Simulation summary

compound	symmetry	theory	enthalpy of mixing ΔH_mix from the R-3m end members Pb2SeTe and Pb2STe [meV per atom]
Pb4SeSTe2	P2/m, monoclinic	MACE-MPA-0 (machine-learned potential)	1.205